First-principles data

- Si-I, substitutional Mo impurity, charge -1, spin 1/2, about D2d symmetry, nucleus: Si with 3 Si at 2.35 to 2.36 Å and 1 Mo at 2.41 Å, 2.41 Å from the atom with the most spin, mean of 4 alike: DD-PBE0 on HSE06 geometries (remark: the isotropic part lacks core polarization) isotropic ²⁹Si hyperfine parameter A_iso 37.4 MHz, axial spin-dipolar term b of the ²⁹Si A-tensor (A∥ = a_iso + 2b) 0.92 MHz